Simulation summary

Formula	Space group	System	Method	Thin-film refractive index (n) at λ = 222 nm	Im(ñ) of the film at 222 nm
NaBaNb₂O₆	Fm3̄m	gap: HSE06, wavelength: 222, period: 90, width: 27, height: 134	r2SCAN, with independent particles	2.38	1.35